{"formula": "Ag2LaMg3", "sg": "P6/mmm, No. 191", "xc": "r²SCAN", "D(EF) [per eV per atom]": 0.63}
{"formula": "Cs4BrCl3", "sg": "Cmmm", "xc": "r2SCAN+rVV10", "average Cs Bader charge [e]": 0.85, "average Br Bader charge [e]": -0.83, "average Cl Bader charge [e]": -0.86}
{"formula": "Ti2Fe3Sb2", "sg": "R3m", "xc": "r²SCAN", "mean Bader basin volume V_Bader of Ti [Å3]": 10.5, "mean Bader basin volume V_Bader of Fe [Å3]": 13.8, "mean Bader basin volume V_Bader of Sb [Å3]": 22.2}
{"formula": "H3NO3S", "sg": "Pbca, No. 61", "xc": "r2SCAN+rVV10", "effective mass of holes in the b direction [m_0]": 12}
{"formula": "Ca2AgAl2", "sg": "C2/m", "xc": "r²SCAN", "elastic constant C44 [GPa]": 29.4, "elastic constant C55 [GPa]": 18.4, "elastic constant C66 [GPa]": 25.2, "elastic constant C15 [GPa]": -3.4, "elastic constant C25 [GPa]": 4.9, "elastic constant C35 [GPa]": 0.3}
{"formula": "Li2VF5·H2O", "sg": "P-1, No. 2", "xc": "HSE06", "theoretical band gap [eV]": 3.70}
{"formula": "Ti6Al2N", "sg": "I4/mmm", "xc": "r²SCAN", "nearest-neighbour Ti–N distance [angstrom]": 2.08, "nearest-neighbour Ti–Al distance [angstrom]": 2.87}
{"formula": "Ga13Sn3", "sg": "Amm2, No. 38", "xc": "r²SCAN", "D(EF) [per eV per atom]": 0.39}
{"formula": "AgCl6Cu2", "sg": "P-1, No. 2", "xc": "r2SCAN+rVV10", "elastic constant C24 [GPa]": 0.0, "elastic constant C25 [GPa]": -3.2, "elastic constant C26 [GPa]": 1.3, "elastic constant C34 [GPa]": 5.9, "elastic constant C35 [GPa]": 3.3, "elastic constant C36 [GPa]": -1.9}
{"formula": "CuK2O10Si4", "sg": "P21/m, No. 11", "xc": "r²SCAN", "formation enthalpy [eV atom⁻¹]": -2.63}
{"formula": "At2Cr", "sg": "C2/m, No. 12", "xc": "r2SCAN+rVV10", "nearest-neighbour Cr–At distance [angstrom]": 2.84}
{"formula": "Ca2Se4SnSr", "sg": "P2/m, No. 10", "xc": "r2SCAN+rVV10", "nearest-neighbour Ca–Se distance [angstrom]": 2.96, "nearest-neighbour Sn–Se distance [angstrom]": 3.05, "nearest-neighbour Sr–Se distance [angstrom]": 3.07}
{"formula": "ordered ZnTe0.5Se0.5", "sg": "P-4m2, No. 115", "xc": "r2SCAN+rVV10", "Vzz at the Zn nucleus [×10²¹ V/m²]": 0.22, "(Vxx − Vyy)/Vzz at the Zn site": 0.46, "absolute value of the nuclear quadrupole coupling constant of zinc [MHz]": 0.637, "Zn NQR frequency ν_NQR (highest line) [MHz]": 0.184, "Vzz at the Te nucleus [×10²¹ V/m²]": 6.32, "(Vxx − Vyy)/Vzz at the Te site": 0.00}
{"formula": "CoPt6Rh", "sg": "P4/mmm, No. 123", "xc": "r²SCAN", "D(EF) [per eV per atom]": 1.02}
{"formula": "AgAu14Sn", "sg": "P4/mmm, No. 123", "xc": "r²SCAN", "per-atom electron population of the occupied Sn(5p) states": 2.9, "centroid of the occupied Sn 5p PDOS (EF = 0) [eV]": -4.44}
{"formula": "Au2LaSn", "sg": "Fm-3m, No. 225", "xc": "r²SCAN", "density of states at the Fermi level with spin-orbit coupling [per eV per atom]": 0.41}
{"formula": "LiCrF4", "sg": "P21/c", "xc": "r2SCAN+U shifted to the HSE06 gap", "refractive index (589 nm, 14° from c)": 1.53, "refractive index at 589 nm for light polarized along b": 1.53, "589 nm refractive index along an indicatrix axis inclined at 38° to a": 1.57}
{"formula": "Hg2PaSe6Tl3", "sg": "C2/m, No. 12", "xc": "r2SCAN+rVV10", "mean Bader basin volume V_Bader of Tl [Å3]": 30.4, "mean Bader basin volume V_Bader of Hg [Å3]": 24.9, "mean Bader basin volume V_Bader of Pa [Å3]": 20.2, "mean Bader basin volume V_Bader of Se [Å3]": 30.9}
{"formula": "C30H38N4O6S2", "sg": "P-1", "xc": "r2SCAN+rVV10", "per-atom electron population of the occupied N(2p) states": 3.7, "band center ε_2p − E_VBM of occupied N states [eV]": -6.45, "per-atom electron population of the occupied S(3p) states": 1.4, "band center ε_3p − E_VBM of occupied S states [eV]": -7.12}
{"formula": "CrFrO8Se2", "sg": "R-3, No. 148", "xc": "r2SCAN+U", "per-atom electron population of the occupied Cr(3d) states": 4.0, "band center ε_3d − E_VBM of occupied Cr states [eV]": -2.11, "per-atom electron population of the occupied Se(4p) states": 1.4, "band center ε_4p − E_VBM of occupied Se states [eV]": -6.11, "per-atom electron population of the occupied O(2p) states": 4.9, "band center ε_2p − E_VBM of occupied O states [eV]": -2.99}
{"formula": "Ag2Ba6Zn", "sg": "Fmmm, No. 69", "xc": "r2SCAN+rVV10", "average Ba Bader charge [e]": 0.74, "average Ag Bader charge [e]": -1.50, "average Zn Bader charge [e]": -1.46}
{"formula": "Bi4Ca2Sc3", "sg": "P21/c, No. 14", "xc": "r2SCAN+rVV10", "density of states at the Fermi level with spin-orbit coupling [per eV per atom]": 0.43}
{"formula": "Pu3Sb", "sg": "Pm-3m, No. 221", "xc": "r2SCAN+rVV10", "magnetisation μ0M [T]": 2.04, "spin polarization at EF [%]": 86}
{"formula": "AuB2Rh5Sc2", "sg": "P4/mbm, No. 127", "xc": "r²SCAN", "plasma frequency ωp [eV]": 3.84, "root-mean-square Fermi velocity [×10⁵ m/s]": 4.22, "bulk resistivity × electron mean free path [×10⁻¹⁶ Ω m²]": 14.8, "smallest intraband plasma frequency [eV]": 2.25, "highest plasma frequency ωp in any direction [eV]": 5.84, "resistivity scaling figure of merit ρλ for the best axis [×10⁻¹⁶ Ω m²]": 6.47}